Computed values

According to HSE06, the nitrogen-vacancy–fluorine complex near the interface of Si₃N₄-capped polar GaN (3.4 Å into the amorphous Si3N4 from interface 1, the Ga face, (0001), of GaN against Si3N4) (remark: one site in one model; not checked against measurements) has an E_bind(F) referenced to F interstitial 4.7 Å deep in a-Si₃N₄, E_F = E_V of GaN, positive for binding of 5.75 eV, an E_b (>0 bound) vs. interstitial F at 4.7 Å in a-Si₃N₄, E_F at mid-gap of GaN of 2.54 eV and an energy gained by binding F, relative to interstitial F 4.7 Å into a-Si₃N₄, for E_F at the GaN conduction-band edge of 1.08 eV.